TaSi2 (P6222), interstitial Mo by PBEsol on r2SCAN geometries (remark: not checked against measurements) -> dissolution energy of Mo, referenced to bulk Mo 5.10 eV